1. intermetallic OsAl (space group Pm-3m), C_i migration: DFT (r2SCAN) (remark: not checked against measurements) activation barrier for 3D migration neglecting zero-point vibrational energy 1.80 eV, Em (3D diffusion, with ZPE) 1.77 eV
2. amorphous In-Ga-Zn-O (In:Ga:Zn = 1:4:1), Zn atom (bonded to 4 O and 1 H; to 4 O without the defect; 1.71 Å from the defect) at interstitial H (charge -1; as H on metal; nearest metals Ga at 1.5 Å, Zn at 1.7 Å, Ga at 2.9 Å, Ga at 3.3 Å and Ga at 3.4 Å): LAK on r2SCAN geometries (remark: such values missed their lab check; a learned potential made the glass; usually not the lowest form at this charge) QCC C_Q for Zn-67 8.1 MHz